First-principles data

r2SCAN+rVV10//rev-vdW-DF2 predicts that the reaction acac* → CH3C(O)CC(CH3)O* + H* on Ru/Si-terminated CsCl-type RuSi(110) (acac: acetylacetonate) (remark: the same calculation in rev-vdW-DF2 missed its lab check) has an activation barrier from the adsorbed reactant of 0.64 eV.

r2SCAN + T-matrix and Boltzmann transport predicts that O on C's site in C (Fd-3m) (charge -1, 1 unpaired electron, no free-carrier scattering, 1e20 defects/cm³) (remark: this method missed its lab check on dopants that give free carriers; leaves out scattering by the defect's spin or reorientation; rough, as its spin state depends on the k-points) has a mean phonon-defect scattering rate from the mass change alone (4 THz) of 0.0048 ns⁻¹, a mean phonon-defect scattering rate from the mass change alone (6 THz) of 0.026 ns⁻¹, a mean phonon-defect scattering rate from the mass change alone (8 THz) of 0.091 ns⁻¹, a mean phonon-defect scattering rate from the mass change alone (12 THz) of 0.64 ns⁻¹, a mean phonon-defect scattering rate from the mass change alone (16 THz) of 4.0 ns⁻¹ and a mean phonon-defect scattering rate from the mass change alone (24 THz) of 10 ns⁻¹.

DFT-r2SCAN gives a Si vacancy near the SiO₂/Si₀.₇₅Ge₀.₂₅(001) interface (Si₀.₇₅Ge₀.₂₅ strained to Si) (0.6 angstroms inside the Si₀.₇₅Ge₀.₂₅ from interface 2, at a site with 2 O and 2 Si bonds) (remark: one site in one model; a metastable level in HSE06; includes a wider rearrangement of the stack; not converged with the cell's size; the same calculation in HSE06 missed its lab check) a transition level above valence band of Si0.75Ge0.25 (-1/-2) of 0.48 eV.

r2SCAN-D4/SMD//B3LYP-D4 with 12 explicit outer waters predicts that [Mo(H₂O)₆]^3+ + H₂PO₄^- <=> [Mo(H₂PO₄)(H₂O)₅]^2+ + H₂O (aqueous) (ligand, in any protonation state: phosphate) (remark: the same calculation in ωB97M-V/SMD missed its lab check; the method's mean absolute error on like measurements is 1.9 log units) has a log10 of the binding constant at 25 °C of 2.8.

DFT-PBEsol gives the band of the antisymmetric C-H stretch of CH2 bonded to C and S (mixed with the antisymmetric C-H stretch of CH3 bonded to C; one mode per cell) at the reacting site after the step EtSH → SEt* + H* (EtSH dissociates at a bond to H) on clean Mo(110) surface (simulation cell of 1.1 nm²) (remark: such values missed their lab check in r2SCAN+rVV10; the product may have lower forms) a harmonic wavenumber of 3046 cm-1.

PBEsol on HSE06 geometries gives the V_Ga–V_N center in GaN (charge -1, spin 1/2, about C1 symmetry, nucleus: Ga with 4 N at 1.93 to 1.95 Å, 1.93 Å from the atom with the most spin) (remark: the isotropic part lacks core polarization) an isotropic ⁶⁹Ga hyperfine coupling a of -72.0 MHz and an axial ⁶⁹Ga hyperfine coupling b (A∥ = a + 2b) of 3.08 MHz.

ωB97X-D3(BJ) gives the product complex of the gas-phase ligand exchange CuCl + AlI3 → CuI + AlClI2 (singlet) an entropy at 298 K and 1 bar relative to the separated reactants of -147.3 J/(mol K), a Cu-Al distance (additional bond between the two reactants) of 2.67 Å, a Cu-Al Mayer bond order (additional bond between the two reactants) of 0.16, a Cu-I distance (additional bond between the two reactants) of 2.45 Å, a Cu-I Mayer bond order (additional bond between the two reactants) of 0.76 and a total Hirshfeld charge on the first reactant's atoms of 0.09 e.

r2SCAN+rVV10//rev-vdW-DF2 predicts that the reaction Ni(CH3N(CH3)CHCH(CH3)O)* → Ni* + CH3N(CH3)CHCH(CH3)O* on Si-terminated NiSi2(111) (remark: the same calculation in rev-vdW-DF2 missed its lab check) has an activation barrier from the adsorbed reactant of 0.76 eV.

rev-vdW-DF2//r2SCAN+rVV10 gives the etch step (*O)SiF3 + COF2(g) → *OCOF + SiF4(g) (COF2 breaking the last Si-O back bond; once the site has reacted with 2 HF) on (101) face of low cristobalite (SiO₂) bearing 4.9 F atoms per nm² (in-plane cell area of 1.63 nm²) (remark: not checked against measurements) an adsorption energy before reaction (negative if bound) of -0.36 eV, a reaction energy (from the separated reactants to the separated products) of -0.11 eV, a reaction energy (from the separated reactants to the separated products, at the best site found) of -0.28 eV and a reaction energy (from the separated reactants to the adsorbed products, before desorption) of -0.33 eV.

scalar-relativistic r2SCAN gives an isolated pair of neutral Cu and Hg atoms (lowest electronic state found, classical scattering by the repulsive part of the potential, Cu striking Hg at rest, by laboratory energy) (remark: not checked against measurements) a nuclear stopping cross section (at 132 eV) of 225 eV Å², a nuclear stopping cross section (at 395 eV) of 432 eV Å², a nuclear stopping cross section (at 1317 eV) of 809 eV Å² and a nuclear stopping cross section (at 3950 eV) of 1360 eV Å².

r2SCAN on PBEsol geometries gives randomly placed Ni atoms on Al sites in Ni2Al3 (P-3m1) (6.0 per 100 lattice sites, or 10% of the Al sites) a rough share of the projected density of states at the Fermi level (on Al) of 10 % and a rough share of the projected density of states at the Fermi level (on Ni) of 90 %.

r2SCAN+rVV10 predicts that the reaction C (second layer) + Si (top layer) → C (top layer) + Si (second layer) (direct exchange between the top two layers; the two bonded atoms swap places directly, with no adatom or vacancy to help) on hydrogen-terminated Si(001)-2×1 surface, in-plane strain −3.0% (positive = tensile) (surface supercell of 2.22 nm²) (remark: not checked against measurements) has a reaction energy of -0.19 eV.